* Au3BCa (No. 187): DFT-r2SCAN crystallographic density Dx 11.92 g cm⁻³, average nearest-neighbor distance 2.504 Å, cell parameter a 5.592 Å, unit-cell edge length c 3.302 Å, ⟨dNN⟩ (Au site, 2-fold coordination) 2.323 Å
* GeSiSn2 (No. 160): GW (G₀W₀@r2SCAN) calculated direct band gap 0.590 eV